Simulation summary

Calculations on interstitial H in amorphous InGaZnO4 (168-atom sample no. 4, Fermi level at the conduction band minimum, against ½H2) with HSE06 (relaxed in HSE06) (remark: a learned potential made the glass; not checked against measurements; includes a lasting rearrangement of the glass) yield a formation energy at the energetically preferred site for a hydroxyl beside a pair of trapped electrons, net charge -1 of 0.05 eV.
With HSE06 (relaxed in HSE06), we obtain for O-site vacancy in 1:1 In:Ga amorphous oxide (cation atomic ratio) (180-atom model no. 1, EF = E_CBM, chemical potential from ½O2) (remark: a learned potential made the glass; not checked against measurements) a formation energy at the most stable site in charge state 0 of 2.23 eV.
Calculations on O-site vacancy in 2:1 In:Zn amorphous oxide (cation atomic ratio) (168-atom model no. 3, EF = E_CBM, chemical potential from ½O2) with hybrid DFT (HSE06) (remark: a learned potential made the glass; not checked against measurements; corrected for the glass's own relaxation) yield a formation energy at the most stable site in charge state +2 of 1.28 eV.
With HSE06 (relaxed in HSE06), we obtain for missing oxygen atom in amorphous In-Ga-Zn oxide with In, Ga and Zn in the atomic ratio 2:1:1 (171-atom model no. 7, EF = E_CBM, chemical potential from ½O2) (remark: a learned potential made the glass; not checked against measurements) a formation energy at the most stable site in charge state +2 of 1.71 eV and a formation energy at the most stable site in charge state 0 of 2.17 eV.